Computed values

DFT-r2SCAN run on Y3Ga2Si2 in C2/m finished: unscreened Drude plasma energy = 3.29 eV, smallest principal value of unscreened ħω_p = 2.41 eV, lowest plasmon energy ħω_pl = 14.57 eV, percentage of solar radiation absorbed by an opaque slab = 52 %, VLT (10 nm film) = 29 %, width of the hyperbolic region = 0.00 eV
DFT-r2SCAN run on Ca2ScIr4Ge3 in P-4m2 finished: unscreened Drude plasma energy = 3.24 eV, smallest principal value of unscreened ħω_p = 2.69 eV, lowest plasmon energy ħω_pl = 15.66 eV, percentage of solar radiation absorbed by an opaque slab = 50 %, VLT (10 nm film) = 29 %, width of the hyperbolic region = 0.00 eV